First-principles data

| Compound | Case | Functional | Remark | Barrier height measured from the adsorbed state [eV] | Apparent activation barrier relative to the separated reactants [eV] | Reverse activation energy from the adsorbed products [eV] |
|---|---|---|---|---|---|---|
| α-cristobalite SiO2(101) with 4.9 Q3 silanols per nm² | etch step (*O)2(*S)SiF + HF(g) + HF(g) → (*O)(*S)SiF2 + *OH + HF(g) (HF breaking the Si-O back bond, with a second HF as the proton's relay; S in place of one of the site's O neighbours), 1.63 nm^2 surface supercell | RPBE//r2SCAN+rVV10 | r2SCAN+rVV10 missed its lab check on barriers; a higher saddle may lie on the way | 1.86 | 1.20 | 1.07 |
| Si(100)-(2×1):H with one H on each dimer atom | etch step (*Si)2Si(OH)2 + H2O(g) + H2O(g) → (*Si)Si(OH)3 + *SiH + H2O(g) (H2O breaking the Si-Si back bond, with a second H2O as the proton's relay; once the site has reacted with 1 H2O), 1.18 nm^2 surface supercell | r2SCAN+rVV10 | this method missed its lab check on barriers | 1.41 | 0.35 | 1.55 |